[HSE06] AlInSi2O7 [C2]: mean atomic volume = 11 Å3/atom
[r2SCAN+rVV10] Ge2As2Te5 [P-3m1], (10-10) plane strained biaxially by -2.4%, remaining dimensions unchanged: ΔE vs. the undeformed cell = 10.69 meV per atom, mean in-plane stress σ_∥ (positive = tensile) = -2.830 GPa